Calculated properties

Task: estimate the DFT-r2SCAN result for W3Sr4S7 (100) (Fm-3m, cubic).
Answer: ionization energy 3.41 eV

Q: What does r2SCAN+rVV10 give for ZrAl2Te4 (0001) (R3m, rhombohedral)?
A: The ionization energy is 3.16 eV.

Q: What does DFT-r2SCAN give for MoAl7Ag8F32 (001) (P-1, triclinic)?
A: The ionization energy is 4.27 eV.

Task: estimate the r2SCAN+rVV10 result for AlMgSbSe (11-20) (R3m, rhombohedral).
Answer: ionization energy 5.29 eV

Q: What does DFT-r2SCAN give for ScH2I (010) (Pcca, orthorhombic)?
A: The ionization energy is 5.47 eV.

Task: estimate the r2SCAN+rVV10 result for Mg3AcSb3 (11-23) (R-3, rhombohedral).
Answer: ionization energy 4.28 eV

Task: estimate the r2SCAN+rVV10 result for ordered Ba0.2Ca0.8Te (31-2) (C2/m, monoclinic).
Answer: ionization energy 4.77 eV

Task: estimate the DFT-r2SCAN result for YLaB2O6 (010) (P-1, triclinic).
Answer: ionization energy 5.31 eV

Task: estimate the DFT-r2SCAN result for the (001) surface of SnSe2 (Pnma).
Answer: ionization energy 5.77 eV

Task: estimate the DFT-r2SCAN result for the (100) surface of Be2TeO5 (C2/c).
Answer: ionization energy 8.49 eV

Task: estimate the DFT-r2SCAN result for AgYO2 (10-10) (P63/mmc, hexagonal).
Answer: ionization energy 5.30 eV

Task: estimate the DFT-r2SCAN result for the (112) surface of Rb2PdGeO4 (P42/m).
Answer: ionization energy 4.66 eV